Simulation summary

wolframite-type MnWO4 / HSE06 hybrid DFT / net magnetic moment 0.0 μB per atom
CsRh10Al8Te2 (space group I4/mmm) / r2SCAN meta-GGA / net magnetic moment 0.0 μB per atom